* PbSnI4 (R-3m), biaxially strained by +0.5% in the (0001) plane: rev-vdW-DF2 electron effective mass 0.33 electron masses
* HfZrO4 (Cmmm), +1% biaxial strain in the (001) plane: DFT (PBEsol) (remark: doubtful) electron effective mass 0.85 electron masses
* CaZnO2 (R3m): DFT (PBEsol) bulk modulus 100 GPa
* Ta5VN6 (P-6): PET-MAD-S 1.6 (machine-learned potential) shear modulus (Hill average) 163.2 GPa, Young's modulus (Hill average) 407.7 GPa, elastic constant C11 468.8 GPa, elastic constant C12 218.4 GPa, elastic constant C13 111.4 GPa, elastic constant C33 619.5 GPa
* YScAlN3 (P3m1): DFT (PBEsol) volume 11.2 Å³ per atom
* YOs4Sb12 (Im-3): WC (remark: doubtful: it includes the strain energy of another functional's geometry) formation energy -0.06 eV per atom
* Cd2SnSiO6 (R3), biaxially strained by -2.4% in the (10-10) plane: DFT (PBEsol) mean in-plane stress, positive in tension -6.187 GPa
* Mn3Fe3GaSi (R3m), +1.5% strain along [0001], no Poisson relaxation: DFT (PBE) (remark: doubtful) magnetic moment 0.50 μB per atom
* EuHgSe2 (Pmc21): PBE+U largest spin moment on one atom 6.750 μB
* ScGe2SbTe5 (P3m1), -0.5% uniaxial strain along [1-100]: rev-vdW-DF2 energy relative to the unstrained cell 0.160 meV/atom, uniaxial stress, positive in tension -0.328 GPa
* BaAg2ZrTe4 (Cmm2), at a pressure of 4 GPa: DFT (PBE) lattice constant a 8.642 Å, lattice constant b 10.18 Å, lattice constant c 5.594 Å, density 6.443 g/cm³, mean distance to the nearest neighbour 2.821 Å, shortest distance from Te to its first shell of neighbours 2.708 Å
* Sn3GeSi2N8 (Pm), biaxially strained by +1% in the (100) plane: DFT-LDA (remark: doubtful) hole mass (harmonic mean over directions) 1.615 m_e
* NaLiH2 (P4/mmm): PBE+D3(BJ) hole mass (harmonic mean over directions) 0.665 m_e
* In3GaSe2S2 (P3m1): PBE+D3(BJ) electron effective mass 0.12 electron masses
* Ga4Te3S (P3m1), biaxially strained by -3% in the (0001) plane: PBE+D3(BJ) (remark: without LO-TO splitting) highest zone-center phonon 301 cm⁻¹
* ReRu (P3m1): MACE-MPA-0 (machine-learned potential) formation energy -0.05 eV per atom